[PBEsol ΔSCF on r²SCAN+rVV10 geometries] adsorbate-free Ru(0001), surface Ru atom (bonded to H and 9 Ru, and to C of the adsorbate; level with the adsorbate-free surface's top heavy atom) beside intact adsorbed W(NtBu)2(NMe2)2, adsorbate coverage of 0.63 per nm² (remark: its lab check passed, but had no case like this; partly dissociated, with a bond stretched by over 18%; at best metastable, as a reacted form is lower): Ru 3d5/2 BE (vs. E_F, one-point calibration to experiment) = 279.75 eV, ΔBE(Ru 3d5/2) vs. the substrate peak = -0.24 eV